Calculated properties

Within HSE06 ΔSCF on r2SCAN geometries, an In atom (neighbours O at 2.00, 2.06, 2.09 and 2.13 Å; nearest metal In at 3.26 Å; 2.4 Å from the defect) at an O vacancy (charge +2; the missing O was bonded to 3 In and 1 Ga; nearest metals In at 2.4 Å, In at 2.6 Å, Ga at 2.7 Å, In at 3.0 Å and Zn at 3.6 Å) in low-density a-InGaZnO₄ (ρ = 4.75 g/cm³) (remark: not checked against measurements; a learned potential made the glass; the structure isn't a minimum in HSE06; includes a lasting rearrangement of the glass; without the cell's charged background, about 0.2 eV higher per unit of positive charge) is found to have a core-level In 3d binding-energy shift (relative to its element's mean in the defect-free film) of 0.64 eV.
C on O's site next to S on O's site in monoclinic HfO2 (space group P21/c) (charge 0, on the O site with 3 Hf at 2.04 to 2.14 Å and the O site with 4 Hf at 2.14 to 2.25 Å, atom: C with 1 S at 1.82 Å and 4 Hf at 2.18 to 2.62 Å, part of the defect) was studied in HSE06 ΔSCF on r2SCAN geometries (remark: such values missed their lab check), where its core-level C 1s binding-energy shift (relative to interstitial C at charge +4) equals -10.11 eV.
Within r2SCAN+rVV10, tricarbonyl(trimethylenemethane)ruthenium adsorbed on a full inhibitor layer of (dimethylamino)trimethylsilane (bound by SiMe3(NMe2) + H* → SiC3H9* + C2H7N; 2.5 per nm²) on disordered RuO₂ layer on Ru(0001), with 3.8 OH per nm² (a model of ruthenium's native oxide) (A = 1.57 nm² per cell) (remark: not checked against measurements; one patch of a glass that a learned potential made) is found to have a molecular adsorption energy (negative if bound) of -0.54 eV.
Within GGA-PBEsol, a 6-atom Cu cluster on monolayer WSe2 (unreacted with the surface) (remark: the same calculation in r2SCAN+rVV10 missed its lab check) is found to have an energy of the heaped or upright form less the flat-lying form of -0.24 eV.
One Kr atom in silicon oxycarbide (amorphous, 9 at% C, 0 at% H, model formula Si₄₂C₁₀O₆₄) (at rest in the lowest-energy site of one cell, centered 3.57 Å from the nearest atom of the pristine glass, shortest contact Kr–O 3.57 Å) was studied in r2SCAN+rVV10 (remark: the glass is a bond-switching model), where its harmonic wavenumber of the guest with the glass held still (highest mode) equals 40 cm-1, its harmonic wavenumber of the guest with the glass held still (2nd highest mode) equals 30 cm-1 and its harmonic wavenumber of the guest with the glass held still (3rd highest mode) equals 20 cm-1.
the gas-phase reaction HfF4(thf) → HfF4 + THF (thf: tetrahydrofuran) was studied in PBE0-D3(BJ) (remark: not checked against measurements), where its bond dissociation enthalpy at 298 K equals 89.5 kJ/mol and its reaction entropy at 298 K and 1 bar equals 142 J/(mol K).
The reaction HfCl4 → HfCl3* + Cl* at a full inhibitor layer of 1-hexyne (bound by BuCCH → C6H9* + ½ H2; 5.4 per nm²), less one molecule per cell, on bare W(110) slab (A = 1.48 nm², P = 10 Pa) was studied in transition-state theory on rev-vdW-DF2//r2SCAN+rVV10 (remark: not checked against measurements; from a constrained structure, not a true saddle; other bonds change too; the top may be a constrained point on the way into the layer; with estimated vibrations), where its log10 of the reverse rate constant in s⁻¹ (250 °C) equals 1.8.
The reaction Mo(PhEt)2 → Mo(PhEt)* + PhEt (Mo(PhEt)2 = bis(ethylbenzene)molybdenum) on AlN(0001), with NH2 on three in four of the top Al atoms and NH3 on the rest (1.00 nm² cell) was studied in rev-vdW-DF2//r2SCAN+rVV10 (remark: r2SCAN+rVV10 missed its lab check on barriers; a lower path may exist; from a constrained structure, not a true saddle; the polar slab has an unscreened field), where its activation barrier (from the adsorbed state) equals 1.45 eV.
the gas-phase reaction ZrMe → Zr + Me was studied in a collision-limit estimate on r2SCAN-D4//PBE0-D3(BJ) (remark: not checked against measurements; a ground state's spin is unsure; spin-orbit coupling is treated only roughly), where its log10 of an upper bound on the high-pressure rate constant in s⁻¹ (200 °C) equals -12.4, its log10 of an upper bound on the high-pressure rate constant in s⁻¹ (300 °C) equals -7.6 and its log10 of an upper bound on the high-pressure rate constant in s⁻¹ (400 °C) equals -4.1.
Rh_3 cluster on the clean GaN(101̄0) surface (unreacted adsorbed state) was studied in rev-vdW-DF2 (remark: the same calculation in r2SCAN+rVV10 missed its lab check; the heaped form may be barely stable, or a saddle), where its energy of the heaped or upright form less the flat-lying form equals 1.81 eV.
Pd₅Cu₅B₂ (space group F4̄3m) (crystal structure from r2SCAN) was studied in LAK, where its ballistic conductance per area (across the (001) plane) equals 0.306 ×10¹⁵ S/m², its ballistic conductance per area (across the (110) plane) equals 0.328 ×10¹⁵ S/m² and its ballistic conductance per area (across the (111) plane) equals 0.332 ×10¹⁵ S/m².
Within r2SCAN on HSE06 geometries, Ti-site Cu (Cu_Ti) in anatase titanium dioxide (charge +1, spin 2, about Cs symmetry, nucleus: O with 1 Cu at 2.04 Å and 2 Ti at 2.08 to 2.15 Å, 2.04 Å from the atom with the most spin) (remark: a lower, rearranged state exists; in a test radical the isotropic part was over 25% off the all-electron value) is found to have an isotropic ¹⁷O hyperfine coupling a of -34.0 MHz and an axial ¹⁷O hyperfine coupling b (A∥ = a + 2b) of -27.5 MHz.
the gas-phase dissociative electron attachment e⁻ + Mo(NtBu)Cl → Mo(NtBu) + Cl⁻ was studied in ωB97M-V//ωB97X-D3(BJ) (remark: not checked against measurements; a ground state's spin is unsure), where its thermochemical threshold energy at 0 K equals 1.42 eV.
the reaction TiF4* + AlCl3* → AlCl3F* + TiF3* on Al-terminated Al3Ti(110) was studied in optB88-vdW//rev-vdW-DF2 (remark: the same calculation in rev-vdW-DF2 missed its lab check), where its activation barrier from the separately adsorbed reactants equals 0.97 eV.
Within r2SCAN meta-GGA, F impurity at the Σ5 (310)[001] symmetric tilt grain boundary in face-centered cubic Cu (most favorable segregation site, 1 solute per 0.81 nm²) is found to have a shortest F-Cu distance from the solute of 2.04 Å, a Bader charge of the F solute of -0.77 e and a Voronoi volume of the F solute of 12.5 Å³.
C-site Pb (Pb_C) in 3C-silicon carbide (space group F4̄3m) was studied in r2SCAN with HSE06 band edges, where its zero phonon line (hole capture at charge 0) equals 1.29 eV, its relaxation energy (hole capture at charge 0) equals 0.31 eV, its mean phonon energy (hole capture at charge 0) equals 77 meV, its lower bound on the Huang Rhys factor (hole capture at charge 0) equals 4.1, its classical barrier to nonradiative capture (hole capture at charge 0) equals 0.76 eV and its emission width at 300 K (hole capture at charge 0) equals 0.38 eV.
Within rev-vdW-DF2//r2SCAN+rVV10, the etch step NF3(g) → F (on 1 Si) + NF2 (on 1 Si) (NF3 breaking its N-F bond) on NiSi (bare (010) surface, Pnma, b = shortest axis) (surface area of 1.13 nm² per cell) (remark: not checked against measurements; the surface is metastable, as it has a lower form) is found to have an adsorption energy before reaction (negative if bound) of -0.27 eV and a reaction energy (from the separated reactants to the product) of -4.25 eV.
Within LAK on r2SCAN geometries, an O atom (bonded to 1 In and 3 Zn at 1.90 to 2.24 Å) in amorphous In-Ga-Zn oxide (In:Ga:Zn = 1:1:2) (defect-free, quenched sample 4) (remark: such values missed their lab check; a learned potential made the glass) is found to have a quadrupole coupling C_Q of ¹⁷O of 2.99 MHz.
A Si atom (bonded to 2 H and 2 I, and to O of the surface) of intact adsorbed SiH2I2 on (0001)-oriented α-Al₂O₃ with its surface hydroxylated to 15.3 bridging OH per nm² (adsorbed at a surface density of 0.73 × 10¹⁴ per cm²) was studied in HSE06 ΔSCF on r2SCAN+rVV10 geometries (remark: its lab check passed, but had no case like this), where its core-level Si 2p3/2 binding energy (from the vacuum level of the adsorbate-free surface, calibrated to one measured line) equals 106.00 eV.
Within GGA-PBEsol, polar orthorhombic (Pca21) ZrO2 with Cd on 9.38% of the cation sites and compensating vacancies on 4.69% of the O sites (stress-free, one quasi-random Zr29Cd3O61 cell, single domain, axis 1 the long one and 3 along the polarization as counted from fluorite) (remark: not checked against measurements; the polar phase is strongly distorted) is found to have a piezoelectric constant d33 of 1.8 pm/V, a piezoelectric constant d31 of 6.6 pm/V, a piezoelectric constant d32 of -5.2 pm/V, a piezoelectric constant d15 of 9.4 pm/V, a piezoelectric constant d24 of 15.0 pm/V and a piezoelectric constant d33,f of a clamped film (along c) of 1.77 pm/V.
Within HSE06-D3(BJ) on r2SCAN+rVV10 geometries, one H2O molecule on free-standing pristine monolayer InSe (remark: r2SCAN+rVV10 missed its lab check on the few such cases measured; bonds of the sheet break open; partly strain, at r2SCAN+rVV10's lattice constant) is found to have an energy relative to the free gas (at the transition state for passing through) of 1.72 eV and a barrier to pass through the sheet from its physisorption well of 1.89 eV.
CoCp(CO)2 adsorbed on bare Ti(0001) (molecularly adsorbed at 0.84 per nm²) was studied in r2SCAN+rVV10 (remark: partly dissociated, with a bond stretched by over 18%; may include a change of the slab's magnetic state; the slab's magnetism is unchecked; the slab's magnetism is probably much exaggerated), where its shortest bond from adsorbate C to surface Ti equals 2.03 Å, its shortest bond from adsorbate Co to surface Ti equals 2.43 Å, its shortest bond from adsorbate O to surface Ti equals 2.01 Å, its largest change in Co-C bond length on adsorption equals 0.763 Å, its largest change in C-O bond length on adsorption equals 0.269 Å and its largest change in C-C bond length on adsorption equals 0.133 Å.
Within r2SCAN+rVV10, a C atom (bonded to 3 H and N; one of 6 alike) of gaseous tris(dimethylamido)(methyl)tin (SnMe(NMe2)3) (isolated gas-phase molecule) is found to have a shortest bond length C-H of 1.09 Å, a longest bond length C-H of 1.10 Å and a bond length C-N of 1.45 Å.
Within rev-vdW-DF2, the reaction RuCl2(CO)2* → RuCl2(CO)* + CO* on Ru(0001) precovered with 4.9 I per nm² (1.02 nm² cell) (remark: this method puts whole depositions too far uphill) is found to have a reaction energy (each species adsorbed separately) of -1.16 eV.